Simulation summary

monoclinic Co₂Ir in Cm, isolated Na impurity | r²SCAN | sodium heat of solution 1.91 eV | Na dissolution enthalpy under solute-saturated conditions 1.91 eV | V(cell with one Na solute) − V(pristine cell) 6.6 Å³